Computed values

Formula	Symmetry	Case	expt.	Functional	Remark	Result
Mg2Sn3PbAs4	No. 6	-	-	AM05	-	DOS near EF (about ±0.4 eV) 0.279 states/eV per atom
ordered Cd0.75Hg0.25SbP	No. 160	-	-	rSCAN	doubtful	DOS near EF (about ±0.4 eV) 0.364 states/eV per atom
ordered SnTe0.75S0.5Se0.75	No. 8	-	-	r2SCAN+D3(BJ)	-	DOS near EF (about ±0.4 eV) 0.141 states/eV per atom
W2ZnS4	No. 227	-	-	TPSS	-	DOS near EF (about ±0.4 eV) 0.636 states/eV per atom
HfNb5C3N3	No. 156	-	-	hybrid DFT (HSE06)	-	DOS near EF (about ±0.4 eV) 0.242 states/eV per atom
Sc3ZnC	No. 221	-	-	HSEsol	-	DOS near EF (about ±0.4 eV) 0.678 states/eV per atom; maximum zone-centre vibrational frequency of the computational cell 517.3 1/cm
V3PtS3Se5	P3m1	-	-	DFT (r2SCAN)	-	DOS near EF (about ±0.4 eV) 0.480 states/eV per atom; DOS spin polarization near EF 80.82 %; maximum local spin moment 1.288 μB
CaLa2CSn	No. 123	-	-	rev-vdW-DF2	-	DOS near EF (about ±0.4 eV) 0.347 states/eV per atom
ZrNbN2	No. 12	-	-	DFT-PBEsol	-	DOS near EF (about ±0.4 eV) 0.426 states/eV per atom
FeRu2Co3Ga6	No. 12	-	-	hybrid DFT (HSE06)	-	DOS near EF (about ±0.4 eV) 0.279 states/eV per atom; enthalpy of mixing ΔH_mix from the P4/mmm end members FeCoGa2 and RuCoGa2 97.85 meV per atom
FePt3	No. 123	-	FePt3 (phase not stated): ordered moment = 3.3 μB (for Fe)	PBEsol+SOC	-	DOS near EF (about ±0.4 eV) 0.971 states/eV per atom; maximum local spin moment 3.197 μB; largest magnitude of the atomic orbital moment μL 0.038 μB
hexagonal vanadium diboride	-	-	-	vdW-DF-cx	-	DOS near EF (about ±0.4 eV) 0.396 states/eV per atom
BaMnFeP2	I-4m2	-	-	rev-vdW-DF2	doubtful: the result may owe much to the strain of another method's geometry	DOS near EF (about ±0.4 eV) 0.768 states/eV per atom; maximum local spin moment 2.834 μB
Nb4Rh4Sn3Sb	No. 215	+1% (111) biaxial strain	-	HSE03	-	DOS near EF (about ±0.4 eV) 0.775 states/eV per atom; E_strained − E_unstrained 3.257 meV per atom; half-trace of the in-plane stress tensor (compression negative) 2.642 GPa
Al6N4PAs	P3m1	on the lattice of Ga6N4PAs	-	DFT (r2SCAN)	-	DOS near EF (about ±0.4 eV) 0.059 states/eV per atom
Sc2HgAl	P4/mmm	-	-	DFT (LDA)	-	DOS near EF (about ±0.4 eV) 0.766 states/eV per atom